Crystal & Symmetry & Theory & Ce-site bond length averaged over the 7 nearest neighbours [Å] \\
\hline
Ce$_2$YLuO$_6$ & Pm, No. 6 & PBE & 2.463 \\